DFT results

AlGa2As3 (space group No. 157), (10-10) facet, 18.0 Å film / HSE / specific surface energy: 0.7 J m⁻²
kurgantaite (CaSrH2B5O10Cl), silicon at the boron position (Si_B) (site 5 of 5), 1 in 10 / v2-sregTM / net magnetic moment of the simulation cell (spin only): 0.999 μB / largest local magnetic moment (spin contribution): 0.228 μB
Y4Rh2Au (space group R-3m), (10-11) surface, 4.1 Å film / PET-MAD-S 1.6 (machine-learned potential) / specific surface energy: 1.1 J m⁻²
TlSe-type In0.5Ga0.5Te, antimony at the indium position (Sb_In), 1 in 8 / HSE (remark: doubtful: it includes the strain energy of another functional's geometry) / substitutional energy: 1.9 eV
NiRb2Cl5 (space group No. 107), (100) facet, 17.6 Å film / r²SCAN / valence band maximum below the vacuum level: 6.8 eV
ordered CdS0.2Te0.8 (space group No. 119), (100) facet, 9.0 Å film / HSE / calculated VBM–CBM gap: 2.0 eV
ordered Sr0.5Ca0.5ZnSn (space group No. 156), (11-20) facet, 4.7 Å film / vdW-DF2 / valence band maximum below the vacuum level: 2.7 eV
In5AsSb4 (space group Imm2), (010) surface, 11.4 Å film / r²SCAN+rVV10 / E_vac − E_CBM: 4.1 eV
ZrZn2F8 (space group No. 12) / PET-MAD-S 1.6 (machine-learned potential) / G_Hill: 27.01 GPa / Young's modulus E in the Hill approximation: 71.77 GPa / Poisson's ratio νH in the Hill approximation: 0.329 / longitudinal sound velocity vl (polycrystalline): 4.883 km/s / isotropic aggregate VS: 2.467 km/s / Debye temperature from elastic wave velocities: 352.7 K
ordered Rb2AgP0.5As0.5 (space group No. 38) / r²SCAN / mean atomic volume: 32 Å3/atom
BiCuPd14 (space group No. 38) / DFT-LDA / electronic density of states near the Fermi level (within about 0.4 eV): 1.374 states/eV per atom
stannite SnHgCu2Te4, chromium at the tin position (Cr_Sn), 1 in 4 / r²SCAN+rVV10 (remark: doubtful: it includes the strain energy of another functional's geometry) / substitutional energy: 0.5 eV